| Crystal | System | Functional | E_vac − E_CBM [eV] |
|---|---|---|---|
| OPb | free-standing 2D crystal | DFT (LDA) | 2.1 |
| O2Te | free-standing 2D crystal | HSE06@PBE | 3.1 |
| Sb2Te3 | free-standing 2D crystal | DFT-PBE | 4.3 |
| SSeZr | free-standing 2D crystal | DFT-HSE06 | 5.0 |